Computed values

compound  symmetry  functional  remark  enthalpy of formation [eV per atom]
SrRhF6  No. 148  N12  doubtful: it includes the strain energy of another functional's geometry  -2.5
HfNb2WO10  P4mm  r²SCAN  -  -2.8
ScNi2In  No. 225  LAK  -  -0.4
silver aluminum sulfide (AgAlS2)  No. 166  HSE  doubtful: it includes the strain energy of another functional's geometry  -0.8
GeSi6C7  No. 119  PET-OMAD-S (machine-learned potential)  -  -0.2
La2MnCoSi6  No. 38  BLYP  doubtful: it includes the strain energy of another functional's geometry  -0.4
Cu3TaS3Te  R3m  HSE  -  -0.7
Zr4PtGe  No. 97  r²SCAN  -  -0.8